a shorted capacitor of polar (Pca21) Hf0.5Zr0.5O2 (001) between Ta-ended TaN(111) electrodes, 8 cation planes thick, ordered alloy, rock-salt TaN strained to fit the film, abrupt single-domain model, polarization counted from cubic fluorite, with 1/2 F added for each outermost cation at its top interface, polarized away from the top interface, planes counted from the interface that the polarization points away from / r2SCAN+rVV10 (remark: not checked against measurements; an electrode reconstructed) / mean cation Bader charge in cation plane 7: 2.66 e / mean cation Bader charge in cation plane 8: 2.17 e
shorted capacitor of tetragonal (P4mm) BaTiO3 (001) between Ru(0001) electrodes, 11 cation planes thick, ending in BaO, hcp Ru strained to fit the film, single domain, planes counted from the interface that the polarization points away from / r2SCAN+rVV10 (remark: not checked against measurements; an interface reacted) / mean cation Bader charge in cation plane 7: 1.56 e / mean cation Bader charge in cation plane 8: 2.28 e / mean cation Bader charge in cation plane 9: 1.57 e / mean cation Bader charge in cation plane 10: 2.26 e / mean cation Bader charge in cation plane 11: 1.53 e
tetragonal-phase (P4mm) PbTiO3 (001) capacitor with a SrO-ended SrRuO3(001) lower electrode and an Ag(001) upper electrode, shorted, slab of 17 cation planes, TiO2-terminated, cubic perovskite SrRuO3 and fcc Ag strained to fit the film, sharp single-domain model, P directed toward the bottom interface, planes indexed from the top / r2SCAN+rVV10 (remark: not checked against measurements; the top electrode is strained by up to 5.0%) / mean cation Bader charge in cation plane 7: 2.31 e / mean cation Bader charge in cation plane 8: 1.43 e / mean cation Bader charge in cation plane 9: 2.31 e / mean cation Bader charge in cation plane 10: 1.43 e / mean cation Bader charge in cation plane 11: 2.31 e / mean cation Bader charge in cation plane 12: 1.43 e
a shorted capacitor of polar (Pca21) Hf0.5Zr0.5O2 (001) between Si-ended CoSi2(001) electrodes, 8 cation planes thick, ordered alloy, fluorite-type CoSi2 strained to fit the film, abrupt single-domain model, polarization counted from cubic fluorite, with 1/2 O added for each outermost cation at its top interface, polarized away from the top interface, planes counted from the interface that the polarization points away from / r2SCAN+rVV10 (remark: not checked against measurements; the electrode is strained by up to 5.1%) / mean cation Bader charge in cation plane 7: 2.67 e / mean cation Bader charge in cation plane 8: 2.34 e
a shorted capacitor of wurtzite Al0.67Sc0.33N (0001) between Ti-ended TiN(111) electrodes, 8 cation planes thick, ordered alloy with zigzag chains of the rarer cation, rock-salt TiN strained to fit the film, abrupt single-domain model, polarized from bottom to top, with one N vacancy in the layer of cation plane 2 from the bottom, one per 55 Å², neutral cell, planes counted from the interface that the polarization points away from / r2SCAN+rVV10 (remark: not checked against measurements; the electrode is strained by up to 5.6%) / mean cation Bader charge in cation plane 7: 2.22 e / mean cation Bader charge in cation plane 8: 1.73 e
MFM capacitor at V = 0 (film: Pca21 HfO2 (001), both electrodes: TiN (111) with Ti termination), 8 cation planes thick, rock-salt TiN strained to fit the film, abrupt single-domain model, polarization counted from cubic fluorite, with 1/2 F added for each outermost cation at its top interface, polarized away from the top interface, planes counted from the interface that the polarization points away from / r2SCAN+rVV10 (remark: not checked against measurements) / mean cation Bader charge in cation plane 7: 2.64 e / mean cation Bader charge in cation plane 8: 1.89 e
Mo(110)/w-Al0.67Sc0.33N(0001)/Mo(110) capacitor in short circuit, 8 cation planes thick, ordered alloy with zigzag chains of the rarer cation, bcc Mo strained to fit the film, single domain, with 1/3 F added for each outermost cation at its top interface, polarized away from the top interface, planes counted from the interface that the polarization points away from / r2SCAN+rVV10 (remark: not checked against measurements; an interface reacted) / mean cation Bader charge in cation plane 7: 2.22 e / mean cation Bader charge in cation plane 8: 2.04 e
Ir(111)/Pca2_1-Hf0.5Zr0.5O2(111)/Ir(111) junction in short circuit, film thickness 10 cation planes, ordered cation arrangement, misfit strain taken up by fcc Ir, sharp interfaces, no domain walls, P measured from cubic fluorite and directed away from the interface at plane 1 / r2SCAN+rVV10 (remark: not checked against measurements) / mean cation Bader charge in cation plane 7: 2.67 e / mean cation Bader charge in cation plane 8: 2.67 e / mean cation Bader charge in cation plane 9: 2.67 e / mean cation Bader charge in cation plane 10: 2.55 e
Au/o-ZrO2/Au stack in short circuit ((001)-oriented Pca2_1 film, (111)-oriented metal), 8 cation layers, fcc Au electrodes strained to the film's in-plane lattice, abrupt interfaces, single domain, polarization referenced to cubic fluorite, layer 1 at the interface the polarization points away from / r2SCAN+rVV10 (remark: not checked against measurements; an electrode reconstructed) / mean cation Bader charge in cation plane 7: 2.68 e / mean cation Bader charge in cation plane 8: 2.56 e
a shorted capacitor of polar (Pca21) Hf0.5Zr0.5O2 (001) between W(110) electrodes, 8 cation planes thick, ordered alloy, bcc W strained to fit the film, abrupt single-domain model, polarization counted from cubic fluorite, polarized from bottom to top, with one added H atom in the top electrode, one per 79 Å², neutral cell, planes counted from the interface that the polarization points away from / r2SCAN+rVV10 (remark: not checked against measurements) / mean cation Bader charge in cation plane 7: 2.66 e / mean cation Bader charge in cation plane 8: 2.29 e
FE PbZr0.5Ti0.5O3 (tetragonal, P4mm, (001) orientation) contacted on both sides by TiN(001) electrodes shorted together, 16 cation planes thick, ending in (Zr,Ti)O2 below and PbO above, ordered alloy, rock-salt TiN strained to fit the film, abrupt single-domain model, polarized away from the top interface, planes counted from the interface that the polarization points away from / r2SCAN+rVV10 (remark: not checked against measurements; the electrode is strained by up to 5.5%) / mean cation Bader charge in cation plane 7: 1.40 e / mean cation Bader charge in cation plane 8: 2.45 e / mean cation Bader charge in cation plane 9: 1.40 e / mean cation Bader charge in cation plane 10: 2.45 e / mean cation Bader charge in cation plane 11: 1.40 e / mean cation Bader charge in cation plane 12: 2.45 e
a shorted capacitor of polar (Pca21) Hf0.5Zr0.5O2 (001) between O-ended RuO2(100) electrodes, 8 cation planes thick, ordered alloy, rutile RuO2 strained to fit the film, abrupt single-domain model, polarization counted from cubic fluorite, with 1 O removed for each outermost cation at its top interface, polarized away from the top interface, planes counted from the interface that the polarization points away from / r2SCAN+rVV10 (remark: not checked against measurements; an electrode reconstructed) / mean cation Bader charge in cation plane 7: 2.66 e / mean cation Bader charge in cation plane 8: 2.61 e